Calculations on NpPo (space group R-3m) with r2SCAN+rVV10 yield an avg. Im ε_inter for λ from 800 to 2500 nm of 21. Calculations on TiY2Te4 (space group C2/m) with r2SCAN+rVV10 yield a largest spin magnetic moment in an atom-centered sphere of 1.39 μ_B.